Sc4NiAg3 in P4/mmm | r2SCAN | bulk modulus: 95 GPa
Cd₂Ge₂AsP₃ in C2, #5 | r2SCAN | bulk modulus: 71 GPa
BiIn2Se4I in Pnma | r2SCAN+rVV10 | bulk modulus: 23 GPa
Y₅Ge₃ in P6₃/mcm, #193 | r2SCAN | bulk modulus: 74 GPa
Co₂Ni₆Cu₃ in R3̄m, #166 | r2SCAN | bulk modulus: 206 GPa
TaMn2Pt9 in P4/mmm | r2SCAN | bulk modulus: 235 GPa
Co2ZnGe in Fm-3m | r2SCAN | bulk modulus: 187 GPa
AuCd-type MoPt | r2SCAN | bulk modulus: 296 GPa